Hf<sub>2</sub>S<sub>3</sub>O (P2<sub>1</sub>, No. 4); PET-MAD-S 1.6 (machine-learned potential); atomic volume 19 Å3/atom
Ta<sub>6</sub>NbC<sub>7</sub> (Immm, No. 71), ε<sub>biax</sub> = +1% in the (010) plane; DFT-PBEsol; atomic volume 11 Å3/atom